First-principles data

1. cubic molybdenum diphosphide [Pa-3, #205]: PBEsol+SOC net spin moment 0.7 μB/atom
2. hexagonal ZnAl2B6 [P6/mmm, #191], P6/mmm order with 42% unlike pairs: LDA density of electronic states g(E) within roughly 0.4 eV on either side of the Fermi level 0.116 states/eV per atom
3. monoclinic BaSr2MgTe4 [P2/m, #10]: HSE06 computed lowest direct bandgap 2.143 eV, hole effective mass mh* harmonically averaged over directions 0.343 m0
4. LaNiBi [P63/mmc]: PBEsol ρ 9.346 g/cm^3, avg. NN distance rNN 2.834 Å, a 4.490 Å, lattice constant c 8.274 Å, mean distance d_avg of the 3 nearest atoms from the Bi site 2.593 Å
5. rhombohedral HgCoS2 [R-3m, #166]: MACE-MPA-0 (machine-learned potential) (remark: doubtful: it relaxed to a cell whose proportions differ from the given one's by over 8%) Voigt–Reuss–Hill shear modulus 12.01 GPa, E_Hill 32.52 GPa, single-crystal elastic constant C11 73.11 GPa, single-crystal elastic constant C12 33.68 GPa, single-crystal elastic constant C13 28.83 GPa, single-crystal elastic constant C33 35.01 GPa
6. Mg3Ni2In2 [R-3m]: HSE06 computed bandgap 0.0 eV
7. tetragonal RbCl2 [I4/mmm, #139], +3% biaxial strain in the (110) plane, other dimensions held: r²SCAN computed bandgap 2.9 eV
8. YSeCl [Pmmn]: MGGAC (remark: doubtful) hole effective mass mh* harmonically averaged over directions 0.781 m0
9. In2C3N6 [C2/m]: r²SCAN computed lowest direct bandgap 1.865 eV
10. Sb4SSeTe4, sheet, +1% uniaxial strain along a shortest lattice vector: r²SCAN a 4.216 Å, cell parameter along the b axis 7.271 Å, avg. NN distance rNN 2.855 Å, thickness excluding van der Waals radii 7.337 Å, min. Te–1NN distance 2.897 Å, distance from tellurium to the furthest atom in its first coordination sphere 3.309 Å
11. tetragonal Hf2ZrGeO8 [I-42m, #121]: r²SCAN volume 11 Å3/atom
12. CaAuGa3 [I4mm]: LDA density of electronic states g(E) within roughly 0.2 eV on either side of the Fermi level 0.353 states/eV per atom
13. SrPtAu4 [P-6m2]: TM volume 20 Å3/atom
14. tetragonal Ca2MoSeO8 [I-4, #82], +3.6% shear strain between [110] and [001]: r²SCAN total energy per atom referenced to zero strain 2.075 meV atom⁻¹, shear stress component 1.432 GPa
15. orthorhombic CsRbLi2Cd2Te4 [C222, #21]: HSE06 volume 34 Å3/atom
16. rhombohedral LaAlS3 [R-3c, #167], +1.5% uniaxial strain along [1-100]: MN15 (remark: doubtful: the cells may differ in a second way, such as a distortion that only some of them made, so their differences needn't come from the stated change) computed lowest direct bandgap 4.091 eV